Computed values

HSE06 hybrid DFT gives PbBi2O6 (lead bismuth oxide) [P-31m] a volume of 16 Å³/atom.
HSE06 hybrid DFT gives Ag2Al2STe3 [P1] (P1 order with 42% unlike pairs) a volume of 28 Å³/atom.
DFT (PBEsol) predicts that Hg5S3Se2 [Cm] has a volume of 27 Å³/atom.
DFT (PBEsol) predicts that intermetallic PtCoNi6 [Pmm2] has a volume of 11 Å³/atom.